Simulation summary

According to r2SCAN+rVV10, EtCOOH adsorbed on diamond(100)-(2×1), with one H on each dimer atom (adsorbed without dissociation, 0.99/nm²) has a total Bader charge summed over the adsorbate atoms, net of nuclear charge of -0.02 e and a vacuum level shift upon adsorption of -0.08 eV.
According to r2SCAN+rVV10, hexafluorobutadiene adsorbed on bare AlN(10-10) (adsorbed without dissociation, 1.08/nm²) (remark: at best metastable, as a reacted form is lower in r2SCAN+rVV10) has a total Bader charge summed over the adsorbate atoms, net of nuclear charge of -0.68 e and a vacuum level shift upon adsorption of 0.40 eV.
According to r2SCAN+rVV10, hexafluoroacetylacetone (enol) adsorbed on Si0.5Ge0.5(100)-(2×1), with one Cl on each dimer atom (adsorbed without dissociation, 0.82/nm²) (remark: one random arrangement of the alloy) has a total Bader charge summed over the adsorbate atoms, net of nuclear charge of -0.01 e and a vacuum level shift upon adsorption of -0.09 eV.
At the rev-vdW-DF2 level, c-C(CH$_2$CH$_3$)CH$_2$CH$_2$CHCH/Ru(10$\bar{1}$1) shows a q$_{Bader}$(ads) of -0.40 e, a work function change upon adsorption at one adsorbate per 0.93 nm² of -1.16 eV and a highest adsorbate normal-mode frequency (harmonic approximation) of 3010 cm^-1.
At the r2SCAN+rVV10 level, SiH$_4$ adsorbed on Cl-terminated Si(111), with one Cl on each top Si atom (adsorbed without dissociation, 0.87/nm²) shows a total Bader charge summed over the adsorbate atoms, net of nuclear charge of 0.01 e and a vacuum level shift upon adsorption of 0.00 eV.
According to rev-vdW-DF2, CHOH adsorbed on Ni-terminated δ-Ni$_2$Si(100) (axes b < a < c) has a q$_{Bader}$(ads) of -0.57 e, a work function change upon adsorption at one adsorbate per 1.05 nm² of 0.04 eV and a highest adsorbate normal-mode frequency (harmonic approximation) of 3383 cm^-1.
According to rev-vdW-DF2, AlH(Me-amd) on Al/Sc-terminated Al$_3$Sc(111) (Me-amd: N,N'-dimethylacetamidinate) has a q$_{Bader}$(ads) of -0.10 e, a work function change upon adsorption at one adsorbate per 1.16 nm² of -1.02 eV and a highest adsorbate normal-mode frequency (harmonic approximation) of 3052 cm^-1.
According to rev-vdW-DF2, cyclo[CH(SiH)CHCHCHCH] adsorbed on Sc/Si-terminated ScSi(010) (axes c < a < b) (remark: the program warned about an electronic state) has a q$_{Bader}$(ads) of -0.87 e, a work function change upon adsorption at one adsorbate per 1.16 nm² of 0.09 eV and a highest adsorbate normal-mode frequency (harmonic approximation) of 3107 cm^-1.
According to rev-vdW-DF2, adsorbed Ti(CH$_3$NCH$_2$)(N(CH$_3$)$_2$) on Al$_3$Ti(110) with Al termination (remark: the program warned about an electronic state) has a q$_{Bader}$(ads) of -1.06 e, a work function change upon adsorption at one adsorbate per 1.4 nm² of -0.81 eV and a highest adsorbate normal-mode frequency (harmonic approximation) of 2985 cm^-1.
According to rev-vdW-DF2, Al(CH3CH(CH2)CH3)(iPr-amd) adsorbed on Al/Ni-terminated NiAl(110) (iPr-amd: N,N'-diisopropylacetamidinate) has a q$_{Bader}$(ads) of 0.37 e, a work function change upon adsorption at one adsorbate per 1.64 nm² of -1.04 eV and a highest adsorbate normal-mode frequency (harmonic approximation) of 3051 cm^-1.
According to rev-vdW-DF2, SiH2CH2CHCH2 adsorbed on Si-terminated MnP-type RhSi(011) (axes b < a < c) has a q$_{Bader}$(ads) of -0.38 e, a work function change upon adsorption at one adsorbate per 1.58 nm² of -0.28 eV and a highest adsorbate normal-mode frequency (harmonic approximation) of 3038 cm^-1.
According to rev-vdW-DF2, W(cyclo[CCHCHCHCHCH]) adsorbed on Si-terminated tetragonal WSi2(112) has a q$_{Bader}$(ads) of -0.43 e, a work function change upon adsorption at one adsorbate per 1.24 nm² of -0.68 eV and a highest adsorbate normal-mode frequency (harmonic approximation) of 3113 cm^-1.
At the rev-vdW-DF2 level, MoO(OH)Cl$_2$/Mo(111) (remark: some starts fell apart, so it may be short-lived) shows a q$_{Bader}$(ads) of -1.94 e, a work function change upon adsorption at one adsorbate per 1.2 nm² of 0.00 eV and a highest adsorbate normal-mode frequency (harmonic approximation) of 3603 cm^-1.
At the r2SCAN+rVV10 level, GaMe3 adsorbed on dried amorphous SiO2, with strained, exposed Si and 1.4 free OH per nm² (coverage 0.69 per nm², intact) (remark: one small patch, and a learned potential made the glass; the surface is metastable, as it has a lower form; at best metastable, as a reacted form is lower in r2SCAN+rVV10) shows a total Bader charge summed over the adsorbate atoms, net of nuclear charge of -0.02 e and a vacuum level shift upon adsorption of 0.18 eV.
At the rev-vdW-DF2 level, AlClI$_3$ adsorbed on CoAl(110) exposing both Al and Co atoms (remark: some starts fell apart, so it may be short-lived) shows a q$_{Bader}$(ads) of -0.36 e, a work function change upon adsorption at one adsorbate per 0.91 nm² of -0.25 eV and a highest adsorbate normal-mode frequency (harmonic approximation) of 512 cm^-1.
At the r2SCAN+rVV10 level, HCOOH on clean RuO$_2$(110) (adsorbed without dissociation, 0.85/nm²) (remark: the slab's magnetism is unchecked; the slab's magnetism is probably much exaggerated; at best metastable, as a reacted form is lower in r2SCAN+rVV10) shows a total Bader charge summed over the adsorbate atoms, net of nuclear charge of 0.08 e, an adsorption-induced work function change of -0.54 eV and an absolute value of the Hirshfeld magnetic moment on the adsorbate of 0.01 μ_B.
According to r2SCAN+rVV10, HfCp(NMe2)3 adsorbed on bare Rh(111) (coverage 1.01 per nm², intact) has a total Bader charge summed over the adsorbate atoms, net of nuclear charge of 0.23 e and an adsorption-induced work function change of -1.99 eV.
According to r2SCAN+rVV10, tBuNH2 adsorbed on fluorinated α-Al2O3(0001), with 15.3 bridging F per nm² (adsorbed without dissociation, 0.73/nm²) has a total Bader charge summed over the adsorbate atoms, net of nuclear charge of 0.04 e and a vacuum level shift upon adsorption of -0.39 eV.
According to r2SCAN+rVV10, Zr(NMe2)4 adsorbed on bare TiN(100) (adsorbed without dissociation, 0.86/nm²) has a total Bader charge summed over the adsorbate atoms, net of nuclear charge of -0.29 e and an adsorption-induced work function change of -0.34 eV.
According to rev-vdW-DF2, SiN on Al-terminated θ-CuAl$_2$(001) has a q$_{Bader}$(ads) of -2.25 e, a work function change upon adsorption at one adsorbate per 1.46 nm² of 0.09 eV and a highest adsorbate normal-mode frequency (harmonic approximation) of 711 cm^-1.
According to rev-vdW-DF2, Hf(NH)Cl$_4$ adsorbed on HfN(100) exposing both Hf and N atoms (remark: the program warned about an electronic state) has a q$_{Bader}$(ads) of -1.50 e, a work function change upon adsorption at one adsorbate per 1.03 nm² of 1.85 eV and a highest adsorbate normal-mode frequency (harmonic approximation) of 3434 cm^-1.
According to rev-vdW-DF2, the Ir adatom on O-precovered Ir(111) (5.8 O/nm²) (cell cross-section 1.03 nm^2) has a q$_{Bader}$(ads) of 0.87 e, a work function change upon adsorption, ΔΦ of -0.29 eV and a highest adsorbate normal-mode frequency (harmonic approximation) of 258 cm^-1.
At the rev-vdW-DF2 level, CNH adsorbed on Si-terminated hexagonal MoSi2(10-11) shows a q$_{Bader}$(ads) of -2.15 e, a work function change upon adsorption at one adsorbate per 1.07 nm² of -0.26 eV and a highest adsorbate normal-mode frequency (harmonic approximation) of 3306 cm^-1.
At the rev-vdW-DF2 level, the TiI adsorbate on the Si termination of TiSi(210) (axis convention b < c < a) shows a q$_{Bader}$(ads) of 0.35 e, a work function change upon adsorption at one adsorbate per 0.97 nm² of -0.17 eV and a highest adsorbate normal-mode frequency (harmonic approximation) of 267 cm^-1.